Computed values

With r2SCAN, we obtain for the (001) facet of C54 titanium disilicide (4.3 Å film) a near-Fermi-level density of states (DOS, window half-width ≈ 0.2 eV) of 0.673 states/eV per atom. With PBEsol, we obtain for the (001) facet of B20 manganese monosilicide in P2₁3 (4.5 Å film) a near-Fermi-level density of states (DOS, window half-width ≈ 0.2 eV) of 0.657 states/eV per atom, a spin polarization near the Fermi level of -21.14 % and a maximum local spin moment of 2.827 Bohr magnetons. With PBE, we obtain for the (111) surface of L12 Fe3Pt in Pm-3m (8.6 Å film) a near-Fermi-level density of states (DOS, window half-width ≈ 0.2 eV) of 1.209 states/eV per atom, a spin polarization near the Fermi level of -77.33 % and a maximum local spin moment of 2.832 Bohr magnetons. With PBEsol, we obtain for the (101) facet of CrCo₂ in I4/mmm (9.5 Å film) (remark: doubtful) a near-Fermi-level density of states (DOS, window half-width ≈ 0.2 eV) of 1.587 states/eV per atom. With PBEsol, we obtain for the (112̄0) facet of Ti₂Sn in P6₃/mmc (4.7 Å film) a near-Fermi-level density of states (DOS, window half-width ≈ 0.2 eV) of 1.317 states/eV per atom. Calculations on the (010) facet of MgSb₂ in P2₁/m (6.1 Å film) with PBEsol yield a near-Fermi-level density of states (DOS, window half-width ≈ 0.2 eV) of 0.350 states/eV per atom. With PBE, we obtain for the (110) facet of FeNi₃B₂ in Fmm2 (7.3 Å film) a near-Fermi-level density of states (DOS, window half-width ≈ 0.2 eV) of 0.848 states/eV per atom, a spin polarization near the Fermi level of -41.34 % and a maximum local spin moment of 2.644 Bohr magnetons. With LDA, we obtain for the (112̄0) facet of Ge₂SiC in P3m1 (3.5 Å film) a near-Fermi-level density of states (DOS, window half-width ≈ 0.2 eV) of 0.128 states/eV per atom. With revPBE, we obtain for the (0001) facet of indium (In) in P6₃/mmc (13.8 Å film) a near-Fermi-level density of states (DOS, window half-width ≈ 0.2 eV) of 0.581 states/eV per atom. Calculations on the (110) surface of WGeSi in I4mm (11.5 Å film) with PBE yield a near-Fermi-level density of states (DOS, window half-width ≈ 0.2 eV) of 0.613 states/eV per atom. Calculations on the (0001) surface of Mg3Sn in P63/mmc (7.8 Å film) with PBE (remark: doubtful) yield a near-Fermi-level density of states (DOS, window half-width ≈ 0.2 eV) of 0.568 states/eV per atom. Calculations on Ru₂CoPtAl₄ in P4/mmm with WC yield a near-Fermi-level density of states (DOS, window half-width ≈ 0.2 eV) of 0.417 states/eV per atom.